Computed values

compound; symmetry; case; experimental value; functional; remark; result
LaYCu2O4; P-3m1; -; -; AM05; -; enthalpy of formation -2.3 eV/atom
triclinic CsRb₃H₄Se₄; No. 1; -1% uniaxial strain along [100]; -; r2SCAN meta-GGA; -; low-frequency dielectric constant 6
tetragonal HfGeAs; No. 129; -; -; r2SCAN meta-GGA; -; bulk resistivity at room temperature 20 μΩ cm
ScYN2; Pmmn; -; -; r²SCAN+rVV10; doubtful: it includes the strain energy of another functional's geometry; enthalpy of formation -2.1 eV/atom
orthorhombic Ge₂SSeTe₂; No. 44; -; -; HSE06 hybrid DFT; -; N(E) within ~0.2 eV of EF 0.416 states/eV per atom
orthorhombic Zr₂AuAg; No. 47; on the lattice of Zr2AuZn; -; DFT (PBEsol); -; "N(E) within ~0.2 eV of EF 0.977 states/eV per atom; average band velocity magnitude at EF 4.556 10⁵ m/s; Drude ħω_p (rms average over x, y and z) 6.521 eV; ⟨ρλ⟩ (orientational average) 6.720 10⁻¹⁶ Ω m²"
trigonal Hg₂Mg₄SeTe₅; No. 156; +1.6% uniaxial strain along [11-20], other dimensions held; -; evGW@r²SCAN; -; calculated band-gap energy 0.8 eV
tetragonal TiSiC₂; No. 115; -; -; DFT-LDA; doubtful: it includes the strain energy of another functional's geometry; enthalpy of formation -0.1 eV/atom
BaCdH2O2F2; Pm; -; -; DFT (PBEsol); doubtful; mh* (harmonic average over directions) 2.548 m₀
Mo2SSe2Te; Pm; -; -; rVV10; -; atomic volume 22 A^3/atom
trigonal AgAlS₂; No. 156; +0.5% biaxial strain in the (10-10) plane; -; r2SCAN meta-GGA; without LO-TO splitting; highest phonon wavenumber at q = 0 (without LO–TO splitting) 442 cm⁻¹
monoclinic Ag₂Cu₃Al₂; No. 12; -2% uniaxial strain along [001]; -; r2SCAN meta-GGA; without LO-TO splitting; highest phonon wavenumber at q = 0 (without LO–TO splitting) 277 cm⁻¹
rhombohedral RbTlBa₂Br₆; No. 146; -; -; HSE06 hybrid DFT; -; calculated band-gap energy 5.3 eV
trigonal ScAlWO₆; No. 163; -; -; r2SCAN meta-GGA; without LO-TO splitting; highest phonon wavenumber at q = 0 (without LO–TO splitting) 829 cm⁻¹
Sr3VPO8; R3m; at 5 GPa; -; PBE0; -; atomic volume 13 A^3/atom
trigonal SrMgAu₂Si₂; No. 164; -; -; HSE06 hybrid DFT; -; "N(E) within ~0.2 eV of EF 0.305 states/eV per atom; GH 41.57 GPa; Hill-averaged Young's modulus 105.9 GPa; C11 179.4 GPa; C12 63.16 GPa; C13 45.66 GPa"
trigonal In₂GaAlN₄; No. 156; -; -; r2SCAN meta-GGA; -; atomic volume 13 A^3/atom
LaPd4Zn; Cmmm; -3% biaxial strain in the (100) plane; -; TM; -; "N(E) within ~0.2 eV of EF 0.372 states/eV per atom; energy difference ΔE with respect to the unstrained lattice 25.63 meV atom⁻¹; ⟨σ∥⟩ (tension positive) -7.501 GPa"
tetragonal NbCoGe; No. 129; -; -; r²SCAN+rVV10; -; enthalpy of formation -0.4 eV/atom
triclinic TiNbNi₈Ga₂; No. 2; -; -; DFT (PBEsol); -; atomic volume 12 A^3/atom
Zr2CoNi; P21/m; -; -; EAM (force field); doubtful: it relaxed to a cell whose proportions differ from the given one's by over 8%; lowest q = 0 optical phonon frequency ν_opt (minus sign if imaginary) 43.86 cm⁻¹
monoclinic Fr₂Na₃I₅; No. 12; -; -; PET-MAD-S 1.6 (machine-learned potential); -; enthalpy of formation -1.7 eV/atom
CsBaCO3F; P-6m2; -; -; r2SCAN meta-GGA; -; average electron effective mass 0.54 m₀
YMn2Si2; I4/mmm; -; density 5.18 g/cm³ (ThCr2Si2 type, powder, 293 K, from lattice constants, neutron diffraction), a = 3.923, c = 10.446 Å (ThCr2Si2 type, powder, X-ray diffraction); DFT (PBEsol); -; "volumetric mass density 5.601 g/cm3; ⟨dNN⟩ 2.464 Å; a-axis length 3.844 Å; lattice constant c 10.23 Å; average distance from the Y site to its 16 nearest neighbors 3.092 Å"